Task: estimate the r²SCAN+U result for orthorhombic RbMnP3O9 (Pnma).
Answer: average Rb Bader charge 0.91 e, average Mn Bader charge 1.66 e, average P Bader charge 3.86 e and average O Bader charge -1.57 e

Task: estimate the DFT (r2SCAN) result for rhombohedral CaNbN2 (R-3m).
Answer: average Ca Bader charge 1.38 e, average Nb Bader charge 2.15 e and average N Bader charge -1.77 e

Q: What does DFT (r2SCAN) give for SrAg2GaAl (P4/nmm)?
A: The average Sr Bader charge is 1.40 e, the average Ag Bader charge is -1.14 e, the average Ga Bader charge is -0.06 e and the average Al Bader charge is 0.94 e.

Q: What does DFT (r2SCAN) give for orthorhombic SrMgAgZn2 (Imm2)?
A: The average Sr Bader charge is 1.36 e, the average Mg Bader charge is 1.38 e, the average Ag Bader charge is -1.27 e and the average Zn Bader charge is -0.74 e.

Q: What does DFT (r2SCAN) give for cubic ScNiRuGa (F-43m)?
A: The average Sc Bader charge is 1.50 e, the average Ni Bader charge is -0.56 e, the average Ru Bader charge is -1.05 e and the average Ga Bader charge is 0.12 e.

Q: What does DFT (r2SCAN) give for orthorhombic Ba2MgIr4Si4 (Cmcm)?
A: The average Ba Bader charge is 1.26 e, the average Mg Bader charge is 1.54 e, the average Ir Bader charge is -1.92 e and the average Si Bader charge is 0.91 e.

Q: What does r²SCAN+U give for monoclinic Fe8SiO12 (P21/m)?
A: The average Fe Bader charge is 1.68 e, the average Si Bader charge is 3.30 e and the average O Bader charge is -1.39 e.

Task: estimate the DFT (r2SCAN) result for rhombohedral silver chromium diselenide (R3m).
Answer: average Ag Bader charge 0.45 e, average Cr Bader charge 1.26 e and average Se Bader charge -0.85 e

Q: What does DFT (r2SCAN) give for SrCr2B6 (Immm)?
A: The average Sr Bader charge is 1.32 e, the average Cr Bader charge is 1.00 e and the average B Bader charge is -0.55 e.

Q: What does DFT (r2SCAN) give for K3LuB24 (Amm2)?
A: The average K Bader charge is 0.79 e, the average Lu Bader charge is 2.05 e and the average B Bader charge is -0.18 e.

Q: What does r²SCAN+rVV10 give for triclinic C22H32Na2O16 (P-1)?
A: The average Na Bader charge is 0.89 e, the average H Bader charge is 0.42 e, the average C Bader charge is 0.22 e and the average O Bader charge is -1.26 e.

Task: estimate the DFT (r2SCAN) result for monoclinic Nb4Mo2Sn3C3 (C2/c).
Answer: average Nb Bader charge 1.31 e, average Mo Bader charge 0.80 e, average Sn Bader charge -0.53 e and average C Bader charge -1.75 e